Computed values

Compound & System & Functional & Remark & ¹⁷O NMR quadrupolar coupling parameter C_Q [MHz] \\
\hline
low-density non-crystalline InGaZnO$_4$ (mass density 5.24 g/cm³) & O atom (bonded to 1 In, 1 Ga and 1 Zn; 1.92 Å from the defect) at interstitial H (charge +1; as a hydroxyl; nearest metals Ga at 2.3 Å, Zn at 2.6 Å, Zn at 2.8 Å, Ga at 3.3 Å and In at 3.5 Å) & LAK on r2SCAN geometries & such values missed their lab check; a learned potential made the glass & 2.62 \\